First-principles data

Within PET-OMAD-S (machine-learned potential), tungsten osmium telluride (W$_2$OsTe$_4$) in #2 is found to have a Θ$_D$ (elastic) of 175.1 K.
A molybdenum-for-mercury substitution (Mo(Hg)) in stannite-type Cu2HgSnTe4 (1 in every 4 substituted) was studied in r2SCAN, where its substitutional energy equals 1.82 eV.